Calculated properties

formula, system, functional, unrelaxed formation energy [eV], change of net moment [μB]
infinite-layer SrCuO2, "V_O^0 defect, O-rich conditions", r²SCAN, 3.00, 0.0